Calculated properties

Within MACE-MPA-0 (machine-learned potential), CMo2NTi2 (space group Cmmm) is found to have a minimum optical phonon frequency ω_min at the Γ point (imaginary modes negative) of -62.04 cm-1.
Mg2Mn3AlSe8 (space group R-3m) was studied in vdW-DF-cx (remark: doubtful: it includes the strain energy of another functional's geometry), where its enthalpy of formation equals -0.7 eV atom⁻¹.